DFT results

When an O vacancy near the interface of amorphous Al2O3 on monolayer WSe2 (2.5 Å into the amorphous Al2O3 from interface 2, at a site bonded to 3 Al) is calculated with r2SCAN+rVV10 (remark: one site in one model; one charge is only metastable; the same calculation in HSE06 missed its lab check), the CTL (+1/0) referenced to the VBM of single-layer WSe₂ is -0.19 eV.